Simulation summary

| Formula | Space group | System | Theory | Remark | Result |
|---|---|---|---|---|---|
| α-quartz silica | P3$_{2}$21, No. 154 | gold substituting for silicon ($\mathrm{Au_{Si}}$), charge +1, spin 1, about C1 symmetry, nucleus: Si with 4 O at 1.60 to 1.67 Å, 3.2 Å from the atom with the most spin, mean of 2 alike | DD-PBE0 on HSE06 geometries | the isotropic part lacks core polarization | ²⁹Si Fermi contact term 9.95 MHz; ²⁹Si dipolar hyperfine coupling T (A∥ = a$_{iso}$ + 2T) -0.24 MHz |
| amorphous In-Ga-Zn oxide (In:Ga:Zn = 10:1:1) | - | H atom (neighbours In at 1.84 Å (which has 4 O), In at 1.90 Å (5 O); nearest O at 2.52 and 2.56 Å) at interstitial H (charge -1; as H on metal; nearest metals In at 1.8 Å, In at 1.9 Å, Ga at 3.1 Å, Ga at 3.3 Å and In at 3.3 Å) | HSE06 on r²SCAN geometries | such values missed their lab check, which had only other elements; a learned potential made the glass; usually not the lowest form at this charge; includes a lasting rearrangement of the glass | nuclear quadrupole coupling constant C_Q of ²H 0.077 MHz; asymmetry parameter η of the electric field gradient tensor 0.09 |
| surface-fluorinated β-Ga$_{2}$O$_{3}$(010), 11.6 F nm⁻² | - | reaction Ga* + N2H4(g) → Ga(N2H4)* at a top Ga atom (originally bonded to 3 F and 2 O), A = 1.37 nm² per surface cell | rev-vdW-DF2//r²SCAN+rVV10 | not checked against measurements; the surface is metastable, as it has a lower form | ΔE$_{uptake}$ of the ligand -2.07 eV |
| amorphous InGaZnO4 of low density (4.75 g/cm³) | - | O atom (neighbours Ga at 1.87 Å (which has 3 O), Zn at 1.93 Å (4 O), In at 2.19 Å (5 O), In at 2.63 Å (4 O); 2.85 Å from the defect) at an O vacancy (charge +1; the missing O was bonded to 2 In and 1 Ga; nearest metals Ga at 1.8 Å, In at 2.1 Å, Zn at 3.3 Å, In at 3.5 Å and In at 3.7 Å) | HSE06 on r²SCAN geometries | not checked against measurements; a learned potential made the glass; this form is never the stable one in HSE06 | contact hyperfine parameter for O-17 -97.0 MHz; ¹⁷O HFC tensor principal value of least magnitude -79.0 MHz; principal ¹⁷O hyperfine coupling constant of intermediate magnitude -80.0 MHz; ¹⁷O hyperfine tensor eigenvalue of greatest magnitude -133 MHz |